compound & space group & system & theory & remark & computed bandgap energy [eV] & expt. \\
\hline
YSc4GaN6 & P3m1 & - & HSE06 & - & 1.2 & - \\
Cs4CrGeBr12 & R-3m & +3% uniaxial strain along [0001] & LDA & - & 0.0 & - \\
triclinic C9H5N & #2 & P = 3 GPa & HSE06+D3(BJ) & doubtful: the cell isn't fully relaxed & 3.8 & - \\
hexagonal Hf4AlC2Se & #187 & (0001) plane strained biaxially by +0.75% & r2SCAN & - & 0.0 & - \\
tetragonal MnCoGe & #107 & - & PBEsol+SOC & - & 0.0 & - \\
tetragonal Nb2Cu & #140 & - & LDA & - & 0.0 & - \\
ZrBi & P213 & - & HSE12 & - & 0.0 & - \\
hexagonal KYbS2 & #194 & - & PBEsol & doubtful: two programs disagree under PBEsol; 4f levels left out & 2.2 & - \\
orthorhombic Ta3Rh & #63 & - & r2SCAN & - & 0.0 & Ta3Rh (A15, Pm-3n): band gap = 0 eV (a metal, no gap) \\
orthorhombic AuAl & #63 & - & SG4 & - & 0.0 & AuAl (phase not stated): band gap = 0 eV (metallic, no gap) \\
orthorhombic PtNi4Zn & #65 & spin-paired calculation & r2SCAN & - & 0.0 & - \\
orthorhombic In2Ga3AlAs6 & #21 & (001) plane strained biaxially by -1.5% & HSE06 & - & 1.2 & - \\